{"compound": "Cr1 Mo1 Ni10", "space_group": "I4/mmm, no. 139", "method": "GGA-PBEsol", "ΔE_mix vs. P4/mmm CrNi5 and P4/mmm MoNi5 [meV atom⁻¹]": -5.963, "Poisson's ratio ν_H in the Hill approximation": 0.306, "isotropic aggregate V_P [km s⁻¹]": 6.354, "shear sound speed (polycrystalline) [km s⁻¹]": 3.357, "Θ_D (elastic) [K]": 505.2}